an O vacancy with added Se near the interface of amorphous Al2O3 on amorphous InGaZnO4, 0.2 Å into the amorphous InGaZnO4 from interface 1 / DFT (r2SCAN) (remark: one site in one model; a lower structure may be missing; the passivant doesn't stay bonded at the defect; includes a wider rearrangement of the stack; its depth differs with its charge; not checked against measurements) / passivation reaction energy (negative if exothermic) exchanging atoms with trigonal Se (Fermi level at mid-gap of amorphous InGaZnO4) -0.36 eV / energy of the passivation reaction with H₂Se that releases H₂ (negative = exothermic), E_F at midgap of amorphous InGaZnO₄ -0.52 eV